r²SCAN gives ScTi3Pt3AuGe4 (Pmm2) a density of 9.61 g/cm³, an energy above competing phases of 32 meV/atom and a cohesive energy of 5.40 eV/atom.

r²SCAN predicts that SiO2 (Ia-3) has a net moment of 0.00 μB per atom.